First-principles data

Compound; Symmetry; Theory; Mean Bader charge (La) [e]; Mean Bader charge (Bi) [e]; Mean Bader charge (N) [e]; Mean Bader charge (Se) [e]
La3BiNSe; P21/m; r2SCAN+rVV10; 1.61; -1.71; -1.68; -1.44